DFT results

* low-density a-InGaZnO4 model with ρ = 5.24 g·cm⁻³, O atom (bonded to 2 In and 2 Zn; to 1 In, 1 Ga and 2 Zn without the defect; 3.17 Å from the defect) at an O vacancy holding one H (charge -1; as H on metal; the missing O was bonded to 2 In and 1 Zn; nearest metals In at 1.6 Å, In at 1.8 Å, Zn at 2.2 Å, Zn at 2.6 Å and In at 3.4 Å): HSE06 on r²SCAN geometries (remark: such values missed their lab check; a learned potential made the glass; metals trap two of the electrons, and in HSE06 such forms are almost never as stable as charge +1) quadrupole coupling C_Q of ¹⁷O 2.46 MHz